DFT (r2SCAN) gives rhombohedral RbNCO (R3m, rhombohedral) (remark: without LO-TO splitting) a highest optical phonon frequency at Γ of 2221 cm^-1.
PET-OMAD-S (machine-learned potential) predicts that monoclinic Mg6Pd8BiAs (P2/m, monoclinic) has a compression modulus of 105 GPa.
vdW-DF-cx predicts that monoclinic Zr4Co4AlSn (C2/m, monoclinic) (remark: doubtful: it includes the strain energy of another functional's geometry) has an E_f of -0.46 eV atom⁻¹.
PBEsol+DMFT gives Ru4Cu (I4/m) a maximum dynamically screened moment of a d shell in the paramagnetic state of 0.213 μ_B, a highest instantaneous on-site magnetic moment of the d electrons of 1.604 μ_B and a mass enhancement m*/m of 1.265.
DFT (PBEsol) gives PtBi2SnO6 (R3) a DOS within ~0.2 eV of EF of 0.381 states/eV per atom.
hybrid DFT (HSE06) predicts that orthorhombic ordered KLi2Sb0.5As0.5 (Pmm2, orthorhombic) has a calculated minimum direct band gap of 1.294 eV and a median energy of optical transitions of 4.321 eV.
mTASK predicts that triclinic C12H10CuN12 (P-1, triclinic) (remark: doubtful: the cells may be in different spin or electronic states, so their differences needn't come from the stated change) has a calculated Eg of 2.04 eV.
DFT (r2SCAN) gives monoclinic Nb4Co3Ni3Ti2 (Pm, monoclinic) a mass density of 8.364 g/cc, an average nearest-neighbor distance ⟨dNN⟩ of 2.500 Å, a length of lattice vector a of 4.929 Å, a lattice constant b of 7.687 Å, a lattice parameter c of 4.948 Å and a β (conventional cell) of 119.7 deg.
MACE-MPA-0 (machine-learned potential) predicts that tetragonal Sc2BC2 (I4/mmm, tetragonal) (+1.5% isotropic strain within the (001) plane) has a wavenumber of the lowest-lying optical phonon at the Brillouin zone centre (negative if imaginary) of 194.7 cm^-1.
PET-MAD-S 1.6 (machine-learned potential) predicts that cubic Mg7Sn (Fm-3m, cubic) (ε_biax = +3% in the (001) plane, all other strains zero) has an elastic strain energy of 11.38 meV atom⁻¹ and an average in-plane normal stress (+ tensile, − compressive) of 2.538 GPa.
DFT (LDA) gives tetragonal WCo2Ni (P4/mmm, tetragonal) an avg. Fermi velocity vF of 2.396 10⁵ m/s.
rVV10 gives rhombohedral CAl4I6O (R3m, rhombohedral) a mass density of 3.513 g/cc, an average nearest-neighbor distance ⟨dNN⟩ of 2.284 Å, a length of lattice vector a of 13.40 Å, a lattice parameter c of 8.183 Å and a first-shell ⟨d⟩ at the I site of 2.583 Å.